Computed values

Formula; Symmetry; Case; Functional; Computed band gap [eV]
ordered Mg0.6Zn0.4S0.6Se0.4; R3m, No. 160; -2.25% uniaxial strain along [1-100]; M05-2X; 5.5